Calculated properties

compound	space group	system	theory	remark	isotropic ⁴⁵Sc hyperfine coupling constant A_iso [MHz]	b(⁴⁵Sc) (where A∥ = a + 2b) [MHz]
4H-silicon carbide	-	Si-site Sc paired with interstitial C, 4H polytype, charge -2, spin 1/2, on the quasi-cubic site of Si, about Cs symmetry, nucleus: Sc with 5 C at 2.09 to 2.17 Å, part of the defect, 2.09 Å from the atom with the most spin	PBEsol on HSE06 geometries	transition-metal guests' couplings missed their lab check	-10.2	19.4
hafnia (HfO2)	Pca21, No. 29	O-site F paired with Hf-site Sc, charge +1, spin 1/2, on the O site with 3 Hf at a mean 2.10 Å, about C1 symmetry, nucleus: Sc with 6 O at 2.08 to 2.27 Å and 1 F at 2.15 Å, part of the defect, 2.27 Å from the atom with the most spin	DD-PBE0 on HSE06 geometries	transition-metal guests' couplings missed their lab check; a lower, rearranged state exists; the electron may be partly the host's own	-8.34	0.89
HZO (HfZrO4)	Pc, No. 7	Hf-site Sc, polar orthorhombic phase, Hf and Zr in alternate (001) planes, charge +1, spin 1, about C1 symmetry, nucleus: Sc with 7 O at 2.08 to 2.25 Å, part of the defect, 2.15 Å from the atom with the most spin	r²SCAN on HSE06 geometries	transition-metal guests' couplings missed their lab check; a lower, rearranged state exists	-13.8	0.38